First-principles data

[r²SCAN] orthorhombic Mn₃Fe₅ (space group No. 25): plasma frequency = 2.70 eV, rms Fermi velocity = 2.02 ×10⁵ m/s, resistivity times mean free path = 15.9 ×10⁻¹⁶ Ω m², lowest plasma frequency = 1.20 eV, highest plasma frequency = 3.30 eV, resistivity times mean free path along best axis = 11.2 ×10⁻¹⁶ Ω m²
[r²SCAN] monoclinic Mn₂RhS₄ (space group No. 12): plasma frequency = 1.18 eV, rms Fermi velocity = 2.31 ×10⁵ m/s, resistivity times mean free path = 86.1 ×10⁻¹⁶ Ω m², lowest plasma frequency = 0.99 eV, highest plasma frequency = 1.31 eV, resistivity times mean free path along best axis = 70.6 ×10⁻¹⁶ Ω m²